Relaxed structures from a DFT study of these cases:
- C on O's site with added H near the interface of amorphous Al2O3 on amorphous InGaZn4O7
- C on O's site near the interface of amorphous Al2O3 on amorphous InGaZn4O7

They can include metastable forms and reference structures, such as a clean host or a free molecule. Learned potentials proposed many of the starting structures, and made any amorphous part.

A periodic cell (Al52CGa11In11O154Zn44, charge +2), relaxed in r2SCAN:
273
Lattice="11 0 0 0 11 0 0 0 25.5228" pbc="T T T"
O 2.166 0.277 0.037
Al 3.603 1.304 0.059
Zn 3.584 4.315 0.091
Zn 2.436 6.801 0.134
Zn 0.532 1.284 0.171
O 5.539 3.893 0.181
O 8.587 7.732 0.226
Al 10.646 4.572 0.319
Zn 5.05 8.653 0.333
Ga 6.635 0.439 0.475
Zn 10.55 7.886 0.492
In 7.446 5.773 0.626
O 7.008 9.681 0.61
O 3.163 8.76 0.754
Zn 8.648 2.155 1.42
O 2.969 5.564 1.447
O 5.895 7.224 1.354
O 3.957 1.819 1.721
O 10.45 1.454 1.854
O 7.765 3.764 2.049
O 6.851 1.256 2.112
O 10.808 4.445 2.12
In 7.715 8.366 2.15
O 0.773 7.627 2.222
In 5.708 3.098 2.263
Zn 4.459 6.469 2.355
Zn 1.295 5.74 2.498
O 8.194 6.384 2.546
Zn 2.362 8.839 2.556
Zn 10.766 10.812 2.851
Ga 3.037 0.888 3.063
Zn 0.354 2.736 3.13
O 9.53 9.265 3.119
O 1.691 10.593 3.096
O 4.89 4.806 3.297
In 8.969 4.702 3.474
O 3.785 7.851 3.628
Zn 6.34 0.487 3.782
O 2.169 2.41 3.783
Zn 10.666 7.782 3.826
O 6.972 9.477 3.752
O 4.43 10.887 3.777
O 1.91 5.47 4.404
Zn 5.153 9.009 4.405
O 5.375 2.397 4.455
In 3.392 3.872 4.633
Ga 8.651 10.07 4.613
O 10.233 3.318 4.702
Zn 5.79 5.721 4.745
O 10.278 0.155 4.833
O 9.856 6.236 4.778
Zn 2.606 7.27 5.043
O 7.585 4.801 5.219
O 0.927 8.36 5.194
O 7.632 0.437 5.357
Zn 1.005 10.35 5.421
Zn 4.43 0.805 5.55
O 6.515 7.277 5.565
In 0.32 4.868 5.7
Ga 8.233 6.482 5.814
Zn 9.531 1.663 5.889
O 4.701 4.642 6.048
O 2.602 0.452 6.061
In 6.484 3.185 6.16
O 5.038 9.717 6.238
O 9.031 9.026 6.329
O 1.872 3.742 6.679
O 2.99 7.763 6.901
Zn 6.641 10.84 6.944
Zn 1.651 1.783 6.988
C 8.849 8.007 7.032
O 5.472 1.466 7.108
O 8.233 2.436 7.152
Zn 5.831 8.199 7.213
Zn 3.229 9.835 7.209
O 0.132 6.053 7.426
In 0.891 7.938 7.39
O 1.012 9.934 7.469
O 10.819 1.663 7.556
Zn 4.694 4.997 7.909
O 6.271 4.02 8.25
O 6.83 9.568 8.412
Zn 9.734 2.917 8.529
Ga 2.003 3.994 8.536
Zn 4.274 1.306 8.629
O 5.393 6.848 8.568
Zn 0.118 0.095 8.702
Zn 3.465 7.121 8.677
Zn 7.065 2.291 8.763
O 2.639 2.269 8.912
O 3.949 10.393 8.946
Zn 10.326 5.648 9.149
O 3.237 5.186 9.203
In 8.587 8.596 9.229
O 8.828 4.492 9.327
Zn 7.104 5.375 9.325
O 0.489 4.047 9.54
O 2.013 7.974 9.525
O 9.635 10.306 9.742
O 5.773 1.436 9.961
O 8.62 2.081 10.1
Zn 5.708 10.261 10.056
O 10.374 7.253 10.212
O 1.19 0.154 10.341
O 7.587 7.045 10.315
Zn 5.681 7.402 10.488
In 2.808 9.749 10.637
Ga 8.574 0.417 10.866
In 2.231 1.846 11.02
Ga 1.051 7.357 10.987
Ga 8.52 3.679 11.162
O 6.679 4.039 11.241
O 4.666 8.848 11.195
Zn 3.535 5.167 11.289
O 7.252 10.241 11.256
Ga 5.505 2.55 11.389
Zn 0.509 4.454 11.501
Zn 10.849 10.163 11.505
O 3.813 3.271 11.585
O 3.572 0.394 11.765
O 9.668 5.005 11.83
Zn 8.97 6.98 11.787
O 1.76 5.905 11.954
O 5.018 6.213 11.953
O 1.235 8.883 11.981
O 0.756 2.704 12.222
O 9.703 0.474 12.308
O 9.439 8.689 12.616
Zn 6.5 5.337 12.812
O 8.451 2.726 12.884
Zn 4.732 7.915 13.002
Zn 7.796 9.636 13.043
O 5.721 1.647 13.079
Ga 10.187 2.059 13.209
Al 4.192 0.567 13.38
O 8.032 6.288 13.589
Zn 0.042 8.602 13.674
Zn 9.681 5.316 13.821
O 3.019 7.581 13.877
Zn 4.31 3.328 14.027
Ga 7.122 2.449 14.137
Al 2.027 6.129 14.081
O 6.369 8.366 14.075
O 3.26 1.696 14.246
Zn 1.613 2.664 14.189
O 2.702 4.467 14.192
O 0.232 6.689 14.2
O 6.184 4.101 14.314
O 4.256 10.012 14.298
O 0.235 1.257 14.432
O 10.476 3.726 14.404
O 7.218 10.686 14.585
O 1.246 9.648 14.802
Al 2.874 8.97 14.946
Al 7.577 7.353 14.979
Al 5.805 9.797 15.252
Al 0.363 10.995 15.562
O 7.821 1.917 15.758
O 9.088 7.813 15.823
O 9.707 10.419 15.938
Al 8.135 0.205 15.978
O 4.323 5.708 15.99
O 1.805 6.034 15.98
Al 0.159 6.745 16.048
O 4.586 3.264 16.13
Al 10.753 3.775 16.124
Al 2.957 4.445 16.142
Al 5.885 4.801 16.059
O 1.494 3.256 16.24
O 6.787 6.402 16.197
O 5.333 0.174 16.537
O 10.107 5.423 16.575
O 3.195 8.455 16.586
O 6.427 8.925 16.678
O 7.396 4.174 16.963
Al 9.727 8.975 16.974
O 0.905 0.524 17.065
Al 4.829 1.799 17.091
O 0.339 8.223 17.056
O 9.846 2.865 17.254
Al 3.508 6.496 17.412
Al 1.609 1.993 17.53
Al 7.951 2.545 17.541
Al 8.56 5.366 17.548
O 7.737 0.058 17.72
Al 6.416 7.471 17.784
Al 1.929 8.672 17.831
O 3.281 1.541 17.924
O 3.055 4.732 17.921
Al 6.085 10.269 17.977
O 6.152 2.358 18.189
O 5.025 6.549 18.422
O 7.781 6.608 18.545
O 2.412 7.204 18.617
O 9.458 9.438 18.666
O 2.221 10.047 18.848
O 1.085 2.94 18.917
O 5.949 8.826 19.05
O 8.769 1.92 19.116
Al 10.193 3.075 19.119
O 9.168 4.58 19.094
O 5.09 0.154 19.317
Al 8.935 0.156 19.251
Al 3.326 0.362 19.257
Al 2.493 4.181 19.475
Al 5.723 3.101 19.716
O 6.442 4.696 20.047
O 3.917 3.098 20.1
O 1.121 5.284 20.066
Al 8.168 5.622 20.149
Al 5.178 5.934 20.077
O 0.711 8.41 20.138
Al 9.982 8.507 20.064
O 10.663 0.255 20.263
Al 2 6.955 20.325
Al 1.172 10.144 20.42
O 9.315 6.995 20.463
O 3.558 5.575 20.636
Al 5.014 8.649 20.553
O 7.742 10.8 20.553
O 2.432 0.433 20.796
Al 6.098 0.35 20.868
O 10.533 3.029 20.957
O 3.282 8.333 20.966
O 5.89 2.075 21.146
O 5.834 7.169 21.186
Al 0.561 4.369 21.439
O 5.269 9.988 21.645
Al 10.735 1.424 21.68
O 9.498 9.179 21.651
Al 4.24 2.62 21.843
O 8.357 5.534 22.016
O 2.167 3.765 22.082
O 1.805 6.616 22.139
Al 9.006 7.287 22.188
Al 8.386 10.475 22.23
O 0.934 10.058 22.364
O 9.223 1.117 22.526
Al 3.269 5.333 22.513
Al 2.338 0.308 22.585
Al 2.939 8.078 22.727
O 3.947 1.143 22.782
O 4.687 4.071 22.816
O 6.814 0.324 22.978
O 1.054 1.599 22.963
O 10.773 4.813 22.986
O 7.625 7.903 23.041
Al 5.949 7.231 23.079
O 4.178 6.844 23.171
Al 8.931 4.575 23.339
O 10.402 7.487 23.285
O 7.535 3.366 23.399
Al 10.592 9.302 23.384
Al 5.053 10.555 23.374
Al 7.884 1.649 23.543
O 3.236 9.839 23.494
Al 0.767 6.358 23.652
Al 1.633 3.243 23.795
O 8.941 9.939 23.903
Al 6.02 4.197 23.98
O 2.296 5.101 24.13
O 5.749 8.883 24.078
O 6.487 5.865 24.187
O 1.887 7.871 24.193
Al 7.72 8.851 24.587
O 3.004 2.703 24.788
Al 2.087 9.542 25.014
O 5.028 0.374 25.088
O 0.372 3.136 25.121
O 9.039 4.75 25.118
O 0.269 9.536 25.107
O 8.001 1.428 25.265
O 0.362 6.138 25.461

A periodic cell (Al52CGa11In11O154Zn44), relaxed in r2SCAN:
273
Lattice="11 0 0 0 11 0 0 0 25.5228" pbc="T T T"
Al 3.606 1.329 0.03
Zn 3.564 4.389 0.047
Zn 0.528 1.285 0.197
O 5.531 3.926 0.178
O 8.562 7.734 0.198
Al 10.644 4.553 0.326
Zn 2.247 6.949 0.377
Zn 5.042 8.626 0.353
Ga 6.617 0.447 0.49
Zn 10.504 7.877 0.464
In 7.457 5.758 0.644
O 6.995 9.687 0.607
O 3.166 8.825 0.785
Zn 8.624 2.172 1.433
O 2.974 5.573 1.449
O 5.914 7.202 1.368
O 3.978 1.812 1.69
O 10.418 1.445 1.833
O 6.84 1.281 2.11
O 7.749 3.8 2.054
O 10.816 4.415 2.116
O 0.843 7.575 2.123
In 7.712 8.373 2.158
In 5.684 3.12 2.285
Zn 4.466 6.454 2.386
O 8.331 6.413 2.503
Zn 1.317 5.653 2.557
Zn 2.36 8.876 2.635
Zn 10.745 10.803 2.866
O 1.689 10.659 2.956
Ga 3.059 0.91 3.058
Zn 0.356 2.689 3.124
O 9.521 9.249 3.1
O 4.926 4.832 3.346
In 8.967 4.707 3.513
O 3.798 7.855 3.627
O 2.192 2.438 3.725
Zn 10.632 7.716 3.702
O 6.956 9.479 3.74
Zn 6.35 0.487 3.786
O 4.432 10.889 3.776
O 5.359 2.414 4.45
O 1.957 5.434 4.409
Zn 5.175 8.992 4.432
O 10.22 3.255 4.672
In 3.435 3.817 4.715
Ga 8.665 9.995 4.696
O 10.294 0.155 4.808
Zn 5.849 5.729 4.812
O 9.97 6.168 4.775
O 0.961 8.436 4.932
Zn 2.598 7.249 5.023
O 7.646 0.471 5.305
O 7.646 4.82 5.263
Zn 0.997 10.377 5.434
Zn 4.448 0.684 5.605
O 6.604 7.273 5.611
In 0.372 4.737 5.676
Zn 9.517 1.624 5.888
Ga 8.34 6.519 5.947
O 2.599 0.411 6.051
O 4.756 4.646 6.095
In 6.511 3.179 6.162
O 8.769 9.132 6.34
O 5.004 9.68 6.26
O 1.982 3.596 6.555
O 2.71 7.74 6.87
Zn 6.728 10.806 6.924
In 0.458 7.873 7.024
C 9.226 7.97 7.021
O 5.512 1.45 7.092
Zn 1.692 1.7 7.088
O 8.246 2.417 7.169
Zn 5.912 8.219 7.232
Zn 3.104 9.737 7.272
O 1.008 9.845 7.437
O 0.562 5.679 7.549
O 10.821 1.615 7.554
Zn 4.732 5.002 7.97
O 6.335 4.056 8.267
Ga 1.907 4.107 8.397
O 5.295 6.902 8.541
Zn 3.297 7.068 8.535
O 6.816 9.617 8.464
Zn 4.268 1.303 8.583
Zn 9.766 2.872 8.553
Zn 0.081 10.978 8.654
O 2.665 2.337 8.846
Zn 7.067 2.293 8.771
O 3.936 10.411 8.935
In 8.595 8.534 9.045
O 3.208 5.168 9.18
Zn 10.445 5.597 9.165
O 8.897 4.491 9.327
Zn 7.211 5.439 9.251
O 0.545 3.896 9.63
O 2.246 7.962 9.785
O 9.597 10.246 9.762
O 5.737 1.471 9.943
O 8.625 2.074 10.104
Zn 5.734 10.296 10.057
O 1.197 0.154 10.274
O 7.566 7.067 10.296
O 10.461 7.168 10.265
Zn 5.62 7.434 10.422
In 2.855 9.781 10.668
Ga 8.592 0.408 10.881
In 2.175 1.907 10.901
Ga 1.109 7.371 11.064
Ga 8.516 3.672 11.156
Zn 3.52 5.181 11.227
O 6.682 4.019 11.265
O 4.748 8.928 11.252
Ga 5.479 2.557 11.383
Zn 10.878 10.168 11.447
O 7.177 10.423 11.371
Zn 0.503 4.454 11.543
O 3.795 3.292 11.614
Zn 8.982 6.999 11.725
O 3.489 0.467 11.794
O 9.652 4.989 11.847
O 4.999 6.23 11.916
O 1.765 5.884 12.047
O 1.199 8.915 12.057
O 9.772 0.482 12.288
O 0.786 2.697 12.268
O 9.377 8.671 12.652
Zn 6.485 5.355 12.774
O 8.451 2.695 12.89
Zn 4.725 7.919 12.979
Zn 7.741 9.626 13.036
O 5.68 1.679 13.099
Ga 10.197 2.061 13.209
Al 4.152 0.593 13.391
O 8.004 6.291 13.59
Zn 10.994 8.63 13.681
Zn 9.663 5.351 13.814
O 3.018 7.587 13.884
Zn 4.302 3.337 13.986
Al 2.023 6.128 14.046
Ga 7.11 2.462 14.128
O 6.336 8.365 14.098
Zn 1.629 2.653 14.182
O 2.706 4.468 14.225
O 0.227 6.709 14.226
O 3.271 1.696 14.346
O 6.181 4.119 14.31
O 4.229 10.031 14.303
O 10.463 3.764 14.401
O 0.197 1.305 14.501
O 7.198 10.68 14.606
O 1.224 9.663 14.833
Al 2.854 8.981 14.938
Al 7.561 7.354 14.968
Al 5.777 9.799 15.253
Al 0.352 0.013 15.589
O 7.8 1.92 15.764
O 9.045 7.835 15.84
Al 8.118 0.208 15.982
Al 5.882 4.806 16.047
O 4.331 5.726 15.996
O 1.825 6.051 15.993
O 9.697 10.434 15.962
O 4.596 3.288 16.141
Al 10.747 3.786 16.112
Al 2.965 4.451 16.137
Al 0.183 6.743 16.058
O 6.8 6.403 16.213
O 1.486 3.272 16.251
O 5.314 0.182 16.549
O 10.109 5.439 16.59
O 3.18 8.47 16.584
O 6.37 8.927 16.691
O 7.391 4.182 16.965
Al 9.714 8.978 16.977
O 0.892 0.535 17.099
Al 4.82 1.812 17.08
O 0.325 8.224 17.069
O 9.841 2.88 17.249
Al 3.489 6.508 17.399
Al 1.603 2.011 17.532
Al 7.945 2.559 17.531
Al 8.543 5.391 17.535
O 7.722 0.042 17.726
Al 6.402 7.478 17.785
Al 1.92 8.684 17.829
O 3.275 1.552 17.928
O 3.053 4.74 17.924
Al 6.065 10.271 17.979
O 6.149 2.356 18.189
O 5.007 6.567 18.425
O 7.766 6.618 18.558
O 2.403 7.216 18.618
O 9.457 9.442 18.673
O 1.08 2.953 18.925
O 2.219 10.052 18.855
O 8.765 1.921 19.103
Al 10.183 3.087 19.107
O 9.156 4.59 19.087
O 5.955 8.835 19.065
Al 8.924 0.156 19.244
O 5.08 0.156 19.329
Al 3.32 0.372 19.259
Al 2.494 4.195 19.481
Al 5.72 3.097 19.714
O 6.435 4.694 20.043
O 3.918 3.098 20.095
O 1.115 5.3 20.069
Al 8.163 5.632 20.146
Al 5.173 5.935 20.068
O 0.712 8.42 20.148
Al 9.984 8.514 20.068
O 10.66 0.26 20.265
Al 2.002 6.968 20.33
Al 1.171 10.153 20.428
O 9.319 7 20.464
O 3.553 5.574 20.627
Al 5.015 8.644 20.558
O 7.743 10.804 20.557
O 2.431 0.435 20.803
Al 6.095 0.348 20.876
O 10.513 3.037 20.945
O 3.288 8.329 20.975
O 5.886 2.074 21.146
O 5.841 7.162 21.177
Al 0.555 4.367 21.43
Al 10.726 1.435 21.674
O 9.507 9.186 21.654
O 5.275 9.98 21.651
Al 4.23 2.622 21.841
O 2.171 3.757 22.047
O 8.359 5.539 22.014
O 1.813 6.632 22.141
Al 9.017 7.287 22.193
Al 8.387 10.476 22.233
O 0.932 10.066 22.373
O 9.218 1.122 22.527
Al 3.266 5.329 22.507
Al 2.33 0.315 22.599
Al 2.954 8.06 22.749
O 3.944 1.142 22.779
O 4.69 4.073 22.808
O 1.049 1.617 22.938
O 6.814 0.319 22.973
O 10.769 4.807 22.974
O 7.625 7.924 23.018
Al 5.959 7.22 23.073
O 4.195 6.822 23.153
Al 8.93 4.574 23.337
O 10.422 7.484 23.282
O 7.529 3.366 23.388
Al 10.595 9.301 23.387
Al 5.05 10.544 23.378
Al 7.876 1.65 23.547
O 3.243 9.823 23.482
Al 0.804 6.347 23.671
Al 1.632 3.252 23.784
O 8.942 9.94 23.905
Al 6.018 4.205 23.982
O 2.265 5.082 24.094
O 5.744 8.866 24.086
O 6.516 5.867 24.173
O 1.921 7.847 24.233
Al 7.702 8.86 24.582
O 3.022 2.737 24.767
Al 2.096 9.552 25.01
O 5.027 0.381 25.069
O 0.377 3.13 25.112
O 9.037 4.727 25.116
O 0.275 9.52 25.102
O 7.982 1.436 25.267
O 2.161 0.313 25.445
O 0.331 6.123 25.444

A periodic cell (Al52CGa11In11O154Zn44, charge +4), relaxed in r2SCAN:
273
Lattice="11 0 0 0 11 0 0 0 25.5228" pbc="T T T"
O 2.149 0.246 0.088
Al 3.587 1.275 0.072
O 5.527 3.9 0.148
Zn 3.553 4.304 0.071
Zn 2.462 6.768 0.072
Zn 0.523 1.285 0.158
Al 10.629 4.572 0.283
O 8.534 7.595 0.357
Zn 10.567 7.875 0.439
Zn 5.1 8.631 0.406
Ga 6.648 0.434 0.482
In 7.319 5.668 0.461
O 6.99 9.652 0.64
O 3.208 8.726 0.75
Zn 8.605 2.281 1.349
O 2.949 5.576 1.432
O 6.029 7.097 1.514
O 3.931 1.803 1.735
O 10.414 1.583 1.857
O 7.693 4.032 1.946
O 6.852 1.392 2.068
O 10.749 4.503 2.105
O 0.764 7.649 2.178
In 7.737 8.358 2.199
In 5.608 3.144 2.263
Zn 4.393 6.487 2.404
Zn 1.289 5.777 2.51
Zn 2.357 8.849 2.527
Zn 10.799 10.947 2.834
O 9.492 9.483 2.954
Ga 3.023 0.888 3.09
Zn 0.381 2.802 3.134
O 1.682 10.581 3.139
O 4.724 4.773 3.295
In 8.993 4.617 3.447
O 8.83 6.799 3.54
Zn 10.541 7.916 3.65
Zn 6.26 0.595 3.723
O 3.726 7.873 3.651
O 6.92 9.565 3.668
O 2.136 2.382 3.823
O 4.403 10.888 3.817
O 1.792 5.485 4.447
Zn 5.153 9.022 4.393
O 5.331 2.401 4.459
Ga 8.61 10.233 4.459
O 10.265 3.436 4.705
In 3.295 3.855 4.733
Zn 5.657 5.62 4.746
O 10.321 0.155 4.867
O 7.502 4.768 4.965
Zn 2.482 7.299 5.082
O 0.72 8.284 5.142
O 7.665 0.646 5.18
Ga 8.125 6.606 5.325
O 6.401 7.226 5.438
Zn 1.035 10.274 5.414
Zn 4.429 0.71 5.63
Zn 9.581 1.659 5.912
In 0.305 4.911 5.889
O 8.618 8.873 5.873
O 2.607 0.304 6.144
In 6.527 3.173 6.123
O 4.651 4.613 6.101
O 9.676 6.262 6.219
O 5.21 9.719 6.27
O 1.862 3.647 6.653
Zn 6.74 10.829 6.743
O 3.346 7.747 6.769
Zn 1.682 1.706 6.984
Zn 5.363 7.92 7.01
O 5.589 1.413 7.102
O 8.32 2.471 7.145
In 10.868 7.948 7.124
C 8.822 8.947 7.152
Zn 3.135 9.692 7.355
O 1.053 9.625 7.525
O 10.869 1.574 7.58
O 0.842 6.13 7.639
O 8.018 9.609 7.871
Zn 4.777 5.073 7.972
O 6.365 4.043 8.153
Zn 2.603 6.852 8.275
Zn 9.814 2.922 8.53
Ga 2.069 3.901 8.516
O 5.707 6.786 8.512
Zn 4.367 1.218 8.594
Zn 7.111 2.357 8.745
Zn 0.3 10.988 8.665
O 2.744 2.209 8.882
Zn 7.285 5.595 8.991
O 4.103 10.322 8.956
O 3.25 5.149 9.148
Zn 10.493 5.648 9.106
O 8.905 4.607 9.291
O 0.522 3.962 9.504
O 2.517 7.746 9.926
O 9.841 10.482 9.862
O 5.839 1.499 9.988
O 10.552 7.368 9.979
O 8.676 2.184 10.093
In 8.838 8.74 10.137
O 1.431 0.152 10.3
O 7.617 7.106 10.393
Zn 5.589 7.406 10.358
In 2.953 9.652 10.644
Zn 5.578 10.583 10.587
Ga 8.705 0.575 10.917
In 2.38 1.863 11.03
Ga 1.101 7.385 11.021
Ga 8.52 3.779 11.125
O 7.432 10.252 11.132
Zn 3.49 5.264 11.204
O 6.702 4.087 11.268
O 4.869 8.905 11.318
Ga 5.541 2.642 11.403
Zn 0.533 4.391 11.49
O 3.84 3.341 11.562
Zn 0.132 10.498 11.592
O 3.804 0.369 11.694
O 9.71 5.025 11.849
O 4.996 6.24 11.897
O 1.695 5.876 12
Zn 8.761 6.755 11.966
O 1.188 8.945 11.984
O 0.774 2.631 12.176
O 9.725 0.457 12.424
O 9.314 8.58 12.433
Zn 6.398 5.336 12.823
O 8.475 2.74 12.853
O 5.789 1.636 13.046
Zn 4.734 7.86 13.029
Zn 7.767 9.612 13.061
Ga 10.202 2.101 13.265
Al 4.277 0.555 13.376
Zn 10.963 8.588 13.573
O 7.978 6.186 13.698
O 2.985 7.56 13.845
Zn 9.687 5.295 13.897
Zn 4.295 3.345 14.029
Al 1.978 6.108 14.05
O 3.267 1.697 14.107
Ga 7.145 2.478 14.12
O 6.371 8.334 14.085
Zn 1.624 2.654 14.199
O 2.675 4.448 14.192
O 0.17 6.712 14.178
O 6.153 4.09 14.32
O 4.239 9.998 14.291
O 0.274 1.243 14.432
O 10.506 3.704 14.415
O 7.181 10.659 14.568
O 1.185 9.61 14.754
Al 2.826 8.953 14.912
Al 7.537 7.329 15.039
Al 5.773 9.765 15.267
Al 0.342 10.963 15.55
O 7.819 1.901 15.733
O 9.072 7.805 15.815
O 1.737 6.001 15.94
O 9.676 10.405 15.913
Al 8.106 0.189 15.961
O 4.293 5.694 15.99
Al 0.112 6.755 16.032
O 4.554 3.238 16.125
Al 10.759 3.766 16.148
Al 2.917 4.442 16.137
Al 5.852 4.773 16.08
O 1.488 3.221 16.248
O 6.752 6.373 16.241
O 5.319 0.149 16.533
O 10.065 5.409 16.546
O 3.163 8.45 16.554
O 6.428 8.898 16.679
O 7.372 4.139 16.962
O 0.312 8.221 17.049
Al 9.704 8.974 16.975
O 0.89 0.475 17.058
Al 4.809 1.778 17.093
O 9.833 2.843 17.252
Al 3.501 6.48 17.425
Al 1.584 1.949 17.531
Al 7.934 2.51 17.538
Al 8.533 5.335 17.549
O 7.72 0.052 17.709
Al 6.403 7.451 17.809
Al 1.908 8.665 17.808
O 3.26 1.507 17.917
O 3.023 4.729 17.912
Al 6.076 10.251 17.976
O 6.132 2.328 18.189
O 5.006 6.535 18.436
O 7.768 6.581 18.555
O 2.389 7.198 18.602
O 9.426 9.42 18.67
O 1.063 2.907 18.916
O 2.201 10.023 18.85
O 8.75 1.897 19.118
Al 10.172 3.047 19.12
O 9.157 4.557 19.092
O 5.943 8.81 19.052
O 5.067 0.118 19.319
Al 8.916 0.135 19.259
Al 3.306 0.336 19.253
Al 2.468 4.156 19.458
Al 5.705 3.075 19.716
O 3.892 3.074 20.078
O 6.422 4.67 20.052
O 1.101 5.258 20.056
Al 8.155 5.598 20.144
Al 5.161 5.909 20.084
O 0.682 8.385 20.143
Al 9.954 8.49 20.069
O 10.645 0.221 20.269
Al 1.968 6.939 20.308
Al 1.159 10.114 20.414
O 9.293 6.976 20.474
Al 4.989 8.634 20.544
O 3.534 5.559 20.629
O 7.725 10.778 20.568
O 2.417 0.415 20.797
Al 6.073 0.318 20.859
O 10.505 2.995 20.965
O 3.257 8.325 20.956
O 5.853 2.039 21.145
O 5.815 7.157 21.184
Al 0.544 4.335 21.423
Al 10.72 1.387 21.682
O 9.472 9.149 21.674
O 5.264 9.954 21.664
Al 4.186 2.579 21.814
O 8.338 5.498 22.007
O 2.144 3.729 22.072
O 1.776 6.601 22.128
Al 8.985 7.252 22.197
Al 8.357 10.439 22.25
O 0.928 10.021 22.363
O 9.218 1.064 22.547
Al 3.241 5.316 22.487
Al 2.324 0.278 22.583
Al 2.905 8.069 22.711
O 3.927 1.118 22.797
O 4.637 4.032 22.777
O 6.801 0.286 23.011
O 1.037 1.564 22.979
O 10.763 4.787 22.973
Al 5.907 7.219 23.055
O 7.614 7.827 23.097
O 4.14 6.833 23.159
Al 8.935 4.516 23.29
O 10.373 7.462 23.31
O 7.513 3.327 23.376
Al 10.575 9.28 23.376
Al 5.039 10.537 23.389
Al 7.872 1.616 23.535
O 3.227 9.822 23.508
Al 0.746 6.336 23.632
Al 1.623 3.212 23.783
Al 5.973 4.133 23.903
O 8.912 9.876 23.94
O 2.285 5.079 24.117
O 6.398 5.813 24.113
O 5.742 8.833 24.12
O 1.865 7.86 24.188
Al 7.69 8.794 24.617
O 2.983 2.675 24.804
Al 2.09 9.52 25.017
O 5.027 0.354 25.115
O 0.361 3.132 25.116
O 9.018 4.717 25.075
O 0.26 9.525 25.101
O 8.015 1.416 25.261
O 0.35 6.124 25.441
